Simulation summary

Q: What does HISS give for In on Hf's site near the interface of amorphous HfO2 on amorphous InGaZn4O7 (1.1 Å into the amorphous HfO2 from interface 1, at a site bonded to 7 O) (remark: one site in one model; the same calculation in HSE06 missed its lab check)?
A: The transition level above valence band of amorphous InGaZn4O7 (0/-1) is 1.05 eV.

Task: estimate the HSE result for V_O defect in the interface region of a-Al$_{2}$O$_{3}$ on a-InGaZn$_{4}$O$_{7}$ (interface 2, depth 0.4 Å into a-Al$_{2}$O$_{3}$, CN(Al) = 2, CN(In) = 1) (remark: one site in one model; one charge is only metastable; a nearby site is lower; a lower state of another sort isn't counted; includes a wider rearrangement of the stack; not converged with the cell's size; an unsure charge correction; a lower structure may be missing; this method missed its lab check).
Answer: transition level above valence band of amorphous InGaZn4O7 (+2/+1) 3.92 eV, transition level below conduction band of amorphous InGaZn4O7 (+2/+1) -1.44 eV, transition level above valence band of amorphous Al2O3 (+2/+1) 4.00 eV, transition level below conduction band of amorphous Al2O3 (+2/+1) 1.44 eV, transition level above valence band of amorphous InGaZn4O7 (+2/0) 3.07 eV and transition level below conduction band of amorphous InGaZn4O7 (+2/0) -0.59 eV